Simulation summary

Task: estimate the r²SCAN+U result for Ca2TiVO6 (space group P21/m).
Answer: mean spins with what they induce (V) 1 μB